Simulation summary

HSE06 hybrid DFT predicts that N2 Sr1 Zn2 (space group P-3m1) has a net magnetic moment μ of 0.00 μ_B/atom. HSE06 hybrid DFT predicts that SrNd2O4 (space group Fd-3m) (remark: 4f levels left out) has a calculated min. direct gap of 5.08 eV and a calculated Eg (with SOC) of 5.00 eV. Boltzmann equation in PET-MAD, on a structure that the potential relaxed and DFT didn't predicts that chalcopyrite CuBS2 (temperature: 300) has a ratio of coherences' conductivity κC to total lattice thermal conductivity at 300 K (Boltzmann equation, machine-learned force field) of 2.47 %, a 4ph share of the total scattering rate of heat-carrying phonons at 300 K (phonon BTE with an ML potential) of 11.9 %, a phonon mean free path at 50% cumulative lattice thermal conductivity at 300 K (BTE, machine-learning potential) of 162.5 nm, a lattice thermal conductivity along the a axis at 300 K from the Boltzmann transport equation with a machine learning interatomic potential of 9.68 W/(m·K), a lattice contribution to the thermal conductivity along b at 300 K (Boltzmann transport, ML interatomic potential) of 9.68 W/(m·K) and a κL,c(300 K) from MLIP + phonon BTE of 11.38 W/(m·K). r²SCAN+rVV10 gives F6 Mn1 Sn1 (space group R-3) a G of 23 GPa and a tensile modulus of 54 GPa. r2SCAN meta-GGA predicts that NaLiGa2Si4O12 (space group C2) has a G of 72 GPa and a tensile modulus of 182 GPa. r²SCAN+U+rVV10 gives Lu1 O4 W1 (space group P2/c) a volume per atom of 11.7 A^3/atom. r²SCAN+U predicts that spinel MgCo2O4 has a r2SCAN+U BTE 4ph share of heat-carrying phonon scattering at T = 300 K of 1.9 % and a relative increase in r²SCAN+U κph at T = 300 K with isotope scattering switched off of 1.28 %. r²SCAN+U predicts that Co1 F6 Zn1 (space group R-3) has a Λ50 (r2SCAN+U phonon BTE, 300 K) of 20.2 nm and a r2SCAN+U BTE 4ph share of heat-carrying phonon scattering at T = 300 K of 9.6 %.